Simulation summary

Formula & System & Functional & Remark & Result \\
\hline
gas-phase reaction RuO4 + SiH3NHSiH3 → RuO3(N(SiH3)2)(OH) & second reactant: a molecular model of an imide bridge; surface modeled: silicon nitride & ωB97M-V//ωB97X-D3(BJ) & not checked against measurements; spin-contaminated; part of the path wasn't followed, so the barrier may be higher & ΔH‡ (298 K, singlet path, vs. separated reactants) 135.2 kJ/mol \\
gas-phase reaction PbH2 → Pb + H2 & - & CCSD(T)//PBE0-D3(BJ) & not checked against measurements; the products need a change of spin & enthalpy of activation at 298 K (one step) 88.8 kJ/mol \\
the gas-phase reaction Rh(cod)Cp → Rh(cyclo[CH2CH2CHCHCH2CHCHCH]) + CpH & cod: 1,5-cyclooctadiene & ωB97M-V//PBE0-D3(BJ) & this method missed its lab check on main-group barriers; the saddle lies below the separated products & activation enthalpy at 298 K (one step) 361.9 kJ/mol \\
homogeneous gas reaction of MoOCl$_4$ with CO yielding MoCl$_4$ and CO$_2$ by transfer of an oxygen atom & - & PBE0-D3(BJ)//ωB97X-D3(BJ) & the same calculation in ωB97M-V missed its lab check on activation energies; a far lower saddle may exist & ΔH‡ (298 K, singlet path, vs. separated reactants) 127.0 kJ/mol \\
gas-phase oxygen transfer Ru(chd)(CO)2 + N2O → RuO(chd)(CO)2 + N2 & chd: 1,3-cyclohexadiene & PBE0-D3(BJ)//ωB97X-D3(BJ) & the same calculation in ωB97M-V missed its lab check on activation energies; a lower saddle may exist & ΔH‡ (298 K, singlet path, vs. separated reactants) 128.9 kJ/mol \\
gas-phase reaction Ta(vinyl)Cl4 → TaHCl4 + C2H2 & - & ωB97M(2)//PBE0-D3(BJ) & not checked against measurements; the saddle lies below the separated products & enthalpy of activation at 298 K (one step) 164.3 kJ/mol \\
gas-phase reaction Hf(CH3O)3Cp + cyclo[CH2SiH2CH2SiH2] → Hf(CH2SiH2CH2SiH2OCH3)(CH3O)2Cp & second reactant: a molecular model of a carbosilane ring of two Si; surface modeled: a low-k organosilicate & ωB97M-V//ωB97X-D3(BJ) & not checked against measurements & ΔH‡ (298 K, singlet path, vs. separated reactants) 37.8 kJ/mol \\
gas-phase oxidative addition Ru(acac)2(CO) + NH3 → RuH(acac)2(NH2)(CO) & acac: acetylacetonate & r²SCAN-D4//ωB97X-D3(BJ) & the same calculation in ωB97M-V missed its lab check on activation energies & ΔH‡ (298 K, singlet path, vs. separated reactants) 174.0 kJ/mol \\
gas-phase reaction Zn(OiPr)2 + H2S → Zn(OiPr)(SH) + iPrOH & - & ωB97M(2)//PBE0-D3(BJ) & not checked against measurements; the reactants first form a complex; the barrier from the reactants' complex may be much higher & one-step activation enthalpy at 298 K relative to the separated reactants -13.3 kJ/mol \\
protonolysis reaction AlH(CH$_3$)$_2$(g) + CH$_3$OH(g) → Al(CH$_3$O)(CH$_3$)$_2$(g) + H$_2$(g) & - & PW6B95-D3(BJ)//ωB97X-D3(BJ) & the same calculation in ωB97M-V missed its lab check on activation energies & ΔH‡ (298 K, singlet path, vs. separated reactants) -34.7 kJ/mol \\
gas-phase oxidative addition RhCp(CO) + CH3CH2I → Rh(C2H5)CpI(CO) & - & r²SCAN-D4//ωB97X-D3(BJ) & the same calculation in ωB97M-V missed its lab check on activation energies; backside and radical paths weren't searched & ΔH‡ (298 K, singlet path, vs. separated reactants) -47.6 kJ/mol \\
the gas-phase reaction ZrCp2Cl2 + NH3 → ZrCpCl2(NH2) + CpH & - & PBE0-D3(BJ) & not checked against measurements; the barrier from the reactants' complex may be much higher & one-step activation enthalpy at 298 K relative to the separated reactants 129.3 kJ/mol; entropy of activation at 298 K and 1 bar (elementary step, from separated reactants) -145 J/(mol K) \\
SiH(CH$_3$)$_3$ + SiH$_2$ → CH$_3$Si(CH$_3$)$_2$SiH$_3$ (insertion, gas phase) & - & r²SCAN-D4//ωB97X-D3(BJ) & the same calculation in ωB97M-V missed its lab check on activation energies; a lower saddle may exist & ΔH‡ (298 K, singlet path, vs. separated reactants) -93.7 kJ/mol \\
the gas-phase reaction Ti(OiPr)4 + H2S → Ti(OiPr)3(SH) + iPrOH & - & ωB97M(2)//PBE0-D3(BJ) & not checked against measurements; the saddle lies below the separated products; the barrier from the reactants' complex may be much higher & one-step activation enthalpy at 298 K relative to the separated reactants 27.3 kJ/mol \\
protonolysis reaction BBr$_3$(g) + CH$_3$OH(g) → BBr$_2$OCH$_3$(g) + HBr(g) & - & PBE0-D3(BJ)//ωB97X-D3(BJ) & the same calculation in ωB97M-V missed its lab check on activation energies & ΔH‡ (298 K, singlet path, vs. separated reactants) 1.5 kJ/mol \\
gas-phase reaction SiMe2Cl2 + H2O → SiMeCl2(OH) + CH4 & - & PBE0-D3(BJ) & not checked against measurements; the barrier from the reactants' complex may be much higher & one-step activation enthalpy at 298 K relative to the separated reactants 176.4 kJ/mol; entropy of activation at 298 K and 1 bar (elementary step, from separated reactants) -150 J/(mol K) \\